According to r²SCAN, Ba3Hf2O9Sn (space group Cmmm) (pressure: 10 GPa) has an effective mass of electrons of 0.76 m0.
At the PBE+D3(BJ) level, AsClV (space group Amm2) (under uniaxial strain of -1.6% in the [001] direction) shows an atomic volume of 17.6 Å³/atom.
According to r²SCAN, La2Sc2Si3 (space group P-6m2) (pressure: 1.5 GPa) has an atomic volume of 28.5 Å³/atom.
At the revTPSS level, niggliite (PtSn) shows an electronic DOS in a window of about ±0.2 eV centered on the Fermi energy of 0.354 states/eV per atom and an average electron speed at the Fermi level of 9.957 10⁵ m/s.